{"compound": "Na2PbOTe", "space_group": "P4/mmm, tetragonal", "method": "PBEsol", "G_VRH [GPa]": 28.40, "E_VRH [GPa]": 71.09, "elastic stiffness constant C11 [GPa]": 79.25, "elastic stiffness constant C12 [GPa]": 32.31, "elastic stiffness constant C13 [GPa]": 26.23, "elastic stiffness constant C33 [GPa]": 103.1}
{"compound": "InSbF6", "space_group": "C2/m, monoclinic", "system": "applied [100]–[010] shear of +0.75%", "method": "PBEsol", "calculated band gap [eV]": 2.83}
{"compound": "NbPd3", "space_group": "P6_3/mmc, hexagonal", "method": "r2SCAN+SOC", "electronic DOS in a window of about ±0.2 eV centered on the Fermi energy [states/eV per atom]": 0.530}
{"compound": "cubic perovskite MgTiO3", "method": "HSE06+BSE", "remark": "doubtful: the reference from which the result counts may be unsound", "binding energy E_bind of the lowest momentum-direct exciton [eV]": 0.366}
{"compound": "Fr2AsCl5", "space_group": "I4mm", "system": "-0.75% biaxial strain in the (001) plane", "method": "r2SCAN", "unit-cell parameter a [Å]": 7.800, "cell length c [Å]": 9.640, "ρ [g cm⁻³]": 3.954, "average nearest-neighbour interatomic distance [Å]": 2.723, "smallest first-neighbour distance of chlorine [Å]": 2.214, "first-shell Cl bond distance (max.) [Å]": 2.504}
{"compound": "LaScGa2", "space_group": "P4/mmm, tetragonal", "system": "+1% [001] uniaxial strain, lateral dimensions fixed", "method": "PBEsol", "remark": "without LO-TO splitting", "highest Γ-point phonon frequency [1/cm]": 199}
{"compound": "Ag5Sn", "space_group": "R32", "method": "rSCAN", "average volume per atom [Å³/atom]": 18.2}
{"compound": "NbS2", "space_group": "R3m, rhombohedral", "system": "with the lattice vectors of NbSe2", "method": "HSE06+D3(BJ)", "electronic DOS in a window of about ±0.2 eV centered on the Fermi energy [states/eV per atom]": 0.815, "Fermi velocity averaged over the Fermi surface [10⁵ m/s]": 2.473}
{"compound": "Sc2SbAsO6", "space_group": "R3m, rhombohedral", "system": "(10-10) biaxial strain, ε = -1.6%", "method": "PET-OMat-S+D3(BJ) (machine-learned potential)", "average volume per atom [Å³/atom]": 14.4}
{"compound": "Pb6S5Se", "space_group": "C2/m, monoclinic", "method": "r2SCAN", "remark": "without LO-TO splitting", "highest Γ-point phonon frequency [1/cm]": 222}
{"compound": "BeZn5SSe5", "space_group": "Pm, monoclinic", "system": "at 1 GPa", "method": "r2SCAN", "unit-cell parameter a [Å]": 6.746, "lattice constant b [Å]": 3.898, "cell length c [Å]": 9.560, "ρ [g cm⁻³]": 5.038, "average nearest-neighbour interatomic distance [Å]": 2.337, "smallest first-neighbour distance of beryllium [Å]": 2.156}
{"compound": "V2SSeTe2", "space_group": "R3m, rhombohedral", "method": "HLE17", "calculated band gap [eV]": 0.00}